GGA-PBE predicts that LiPF6 (space group R-3) has a total magnetic moment per atom of 0.0 Bohr magnetons per atom.
HSE06+D3 gives TiSiSe3 (space group R-3) a total magnetic moment per atom of 0.0 Bohr magnetons per atom.
r²SCAN predicts that YbPt5P (space group P4/mmm) has a total magnetic moment per atom of 0.1 Bohr magnetons per atom.
HSEsol predicts that Cs2TlLaI6 (space group Fm-3m) has a total magnetic moment per atom of 0.0 Bohr magnetons per atom.
r²SCAN+rVV10 gives Na2PdO3 (space group C2/m) a total magnetic moment per atom of 0.0 Bohr magnetons per atom.
r²SCAN+U gives Fe2TiO4 (space group C2/m) a total magnetic moment per atom of 1.1 Bohr magnetons per atom. In the lab, Fe2TiO4 (ulvöspinel, Fd-3m) shows a saturation moment per atom of 0.029 μB (in a saturating field, approximate; weak net moment of a nominal antiferromagnet).
r²SCAN gives PbB6O4N4 (space group C2) a total magnetic moment per atom of 0.0 Bohr magnetons per atom.
r²SCAN gives RhNbO4 (space group P-421m) a total magnetic moment per atom of 0.0 Bohr magnetons per atom.